| formula | symmetry | case | method | remark | result |
|---|---|---|---|---|---|
| PbSiGe2 | R3m | Ga substituting for Pb, 14.3% Ga | LDA | - | D(E) averaged from about 0.4 eV below to about 0.4 eV above EF 0.126 states/eV per atom |
| ordered Sb2S1.5Te1.5 | Cm, no. 8 | sheet, 1L nanosheet | r²SCAN | doubtful: it includes the strain energy of another functional's geometry | formation enthalpy -0.12 eV atom⁻¹ |